Computed values

compound, symmetry, functional, result
SrPbHgO2Cl2, Cm, r²SCAN, calculated least direct gap with spin-orbit coupling 3.15 eV
La8SiAs3Te4, R-3m, r2SCAN+rVV10, "band centre from the Fermi level (filled shells, Te 5p) -3.59 eV"
Zr2Pt9Ag, P4/mmm, r²SCAN, interband ε2 (0.5 eV) 41; interband ε2 (0.75 eV) 34; interband ε2 (1 eV) 27; interband ε2 (1.25 eV) 20; interband ε2 (1.5 eV) 28; interband ε2 (2 eV) 36
Tl2Sc2ZrSe6, C2/m, r2SCAN+rVV10 shifted to the HSE06 gap, calculated onset above band gap 0.84 eV; onset of direct absorption at 10 per μm 2.49 eV; direct absorption at 589 nm 0.38 per μm; efficiency of an ideal solar cell 0.5 μm thick by direct absorption 10.9 %